DFT results

With HSE06 hybrid DFT, we obtain for interstitial H (charge 0; as H on metal; nearest metals Zn at 1.7 Å, In at 2.4 Å, Zn at 2.7 Å, Zn at 3.0 Å and Zn at 3.8 Å) in a-InGaZnO4 at a low density of 5.53 g/cm³ (remark: not checked against measurements; a learned potential made the glass; the structure isn't a minimum in HSE06) an energy relative to the mean of the two neighbouring charge states (positive if this form is never stable, counting only the hydride at -1) of 2.20 eV.